DFT results

Q: What does r²SCAN on r²SCAN+rVV10 geometries give for an Al atom (in C2H6Al; bonded to 2 C, and to 2 O of the surface) of the adsorbed product of the step O-H* + AlMe3 → O-AlMe2* + CH4 on (0001)-oriented hexagonal La2O3 with a hydroxylated surface carrying 10.0 OH sites per nm² (θ = 0.83 nm⁻²) (remark: one of several forms of this termination; the surface is metastable, as it has a lower form; the product may have lower forms)?
A: The Bader charge of Al (ground state) is 2.37 e.